Computed values

ZrTa2AlC2 (space group P63/mmc), neutral Zr vacancy, 48-atom cell / r2SCAN meta-GGA / average displacement of first-nearest-neighbor atoms away from the defect site: 0.066 Å / maximum displacement of a host atom from its unrelaxed position: 0.076 Å